DFT results

According to r2SCAN+rVV10, HfMnSc2Se6 (space group R-3) has a largest atomic moment of 4.34 μB, a magnetisation of 0.00 T and a lead of parallel spins over the best other order of -20 meV per magnetic atom.

According to r2SCAN, Cr3GaGe2Ti3 (space group P-62m) has a largest atomic moment of 2.31 μB, a magnetisation of 0.41 T, a size of the spin polarisation at Fermi level of 1 % and a lead of parallel spins over the best other order of 105 meV per magnetic atom.

At the r2SCAN+U level, Lu2NiO4 (space group Pbam) shows a largest atomic moment of 1.68 μB, a magnetisation of 0.00 T and a lead of parallel spins over the best other order of -2 meV per magnetic atom.

At the r2SCAN level, LiO2Ti (space group Cm) shows a largest atomic moment of 0.59 μB, a magnetisation of 0.00 T and a lead of parallel spins over the best other order of -17 meV per magnetic atom.

According to r2SCAN+U, Mn2VO4 (space group I41/amd) has a largest atomic moment of 4.17 μB, a magnetisation of 0.00 T and a lead of parallel spins over the best other order of -17.4 meV per magnetic atom.

At the r2SCAN level, B48Mn3Si8 (space group Pm) (remark: the magnetic order is undecided) shows a largest atomic moment of 3.90 μB, a magnetisation of 0.10 T, a size of the spin polarisation at Fermi level of 26 % and a lead of parallel spins over the best other order of -10 meV per magnetic atom.

Experimentally, Cr2S3 (β, R-3) has an ordered moment of 1.82 μB (for Cr, 4.2 K, Cr III site). According to r2SCAN, chromium(III) sulfide (space group R-3c) has a largest atomic moment of 2.79 μB, a magnetisation of 0.82 T and a lead of parallel spins over the best other order of 24 meV per magnetic atom.

At the r2SCAN+U+rVV10 level, MnO6SnV (space group P2/c) (remark: the magnetic order is undecided) shows a largest atomic moment of 3.96 μB, a magnetisation of 0.49 T and a lead of parallel spins over the best other order of 0.0 meV per magnetic atom.

At the r2SCAN+U level, FeF5 (space group I41md) shows a largest atomic moment of 4.10 μB, a magnetisation of 0.00 T and a lead of parallel spins over the best other order of -84.2 meV per magnetic atom.

According to PBEsol, Na2MnN2 (space group Ibam) has a largest atomic moment of 0.72 μB, a magnetisation of 0.00 T, a size of the spin polarisation at Fermi level of 0.00 % and a lead of parallel spins over the best other order of -20 meV per magnetic atom.

According to r2SCAN+U, F2FeNbNiO4 (space group Pm) has a largest atomic moment of 3.93 μB, a magnetisation of 0.00 T and a lead of parallel spins over the best other order of -36 meV per magnetic atom.

According to r2SCAN+rVV10, NiSc2Se5 (space group Cm) (remark: the magnetic order is undecided) has a largest atomic moment of 0.79 μB, a magnetisation of 0.02 T, a size of the spin polarisation at Fermi level of 42 % and a lead of parallel spins over the best other order of 0.0 meV per magnetic atom.